Computed values

Within r²SCAN, V2C (#164) (constrained to the Ta2C lattice) is found to have a DOS near E_F (about ±0.2 eV) of 0.846 states/eV per atom, a mean magnitude of the group velocity on the Fermi surface of 1.845 10⁵ m/s, a directionally averaged bare plasma frequency of 2.199 eV, a basal-plane Drude plasma energy ħω_p of 2.292 eV, an intraband plasma frequency ω_p (E ∥ c) of 2.001 eV and a mean ρ_0 × λ over crystal directions of 23.43 10⁻¹⁶ Ω m².

Ru2TaTi (#123) was studied in LDA (VWN), where its DOS near E_F (about ±0.2 eV) equals 0.832 states/eV per atom and its mean magnitude of the group velocity on the Fermi surface equals 2.931 10⁵ m/s.

Within WC, B2 AuZn (Pm-3m) is found to have a DOS near E_F (about ±0.2 eV) of 0.229 states/eV per atom.

SiSn (R-3m) was studied in revTPSS, where its DOS near E_F (about ±0.2 eV) equals 0.261 states/eV per atom and its mean magnitude of the group velocity on the Fermi surface equals 4.691 10⁵ m/s.

W2IrPt (Pmm2) was studied in LDA, where its DOS near E_F (about ±0.2 eV) equals 0.479 states/eV per atom and its mean magnitude of the group velocity on the Fermi surface equals 5.537 10⁵ m/s.

Within GGA-PBEsol, RuCu2Al3 (P4/mmm) is found to have a DOS near E_F (about ±0.2 eV) of 0.200 states/eV per atom, a G_H of 85.53 GPa, a polycrystalline Young's modulus (Hill) of 216.8 GPa, an elastic modulus C11 of 244.7 GPa, an elastic modulus C12 of 123.7 GPa and an elastic modulus C13 of 109.3 GPa.

AlAgLi2 (#216) was studied in rSCAN, where its DOS near E_F (about ±0.2 eV) equals 0.309 states/eV per atom and its mean magnitude of the group velocity on the Fermi surface equals 10.49 10⁵ m/s.

Within GGA-PBEsol, BaSn (Cmcm) is found to have a DOS near E_F (about ±0.2 eV) of 0.390 states/eV per atom, a mean magnitude of the group velocity on the Fermi surface of 3.276 10⁵ m/s, a directionally averaged bare plasma frequency of 1.809 eV and a mean ρ_0 × λ over crystal directions of 62.76 10⁻¹⁶ Ω m².

fluorite-type NiSi2 (at 5 GPa) was studied in GGA-PBE, where its DOS near E_F (about ±0.2 eV) equals 0.295 states/eV per atom and its mean magnitude of the group velocity on the Fermi surface equals 6.623 10⁵ m/s.

Within LDA (VWN), Hf2CN (P4/mmm) is found to have a DOS near E_F (about ±0.2 eV) of 0.222 states/eV per atom and a mean magnitude of the group velocity on the Fermi surface of 8.947 10⁵ m/s.

Within r²SCAN, B2 RuTi (#221) (at 4.5 GPa) is found to have a DOS near E_F (about ±0.2 eV) of 0.225 states/eV per atom, a mean magnitude of the group velocity on the Fermi surface of 7.655 10⁵ m/s, a directionally averaged bare plasma frequency of 4.864 eV and a mean ρ_0 × λ over crystal directions of 15.84 10⁻¹⁶ Ω m².

MoNbSiC (#187) was studied in GGA-PBE, where its DOS near E_F (about ±0.2 eV) equals 0.464 states/eV per atom.